Simulation summary

one Pt atom filling a single Ti vacancy 3.1 Å beneath the Si/Ti-terminated (210) facet of TiSi, axes b < c < a by rev-vdW-DF2 -> height of the platinum atom over the uppermost atoms of the pristine surface -2.69 Å, shift of Pt from its lattice site 0.47 Å, d_min(Pt–Si) 2.53 Å, d_min(Pt–Ti) 2.73 Å, Bader charge of the platinum atom -1.11 e, greatest distance moved by a host atom 0.30 Å
Pt in place of one Zr atom 1.1 Å below the Si-terminated ZrSi2(021) surface, axes c < a < b by rev-vdW-DF2 -> height of the platinum atom over the uppermost atoms of the pristine surface -1.54 Å, shift of Pt from its lattice site 0.57 Å, d_min(Pt–Si) 2.43 Å, Bader charge of the platinum atom -1.18 e, greatest distance moved by a host atom 0.62 Å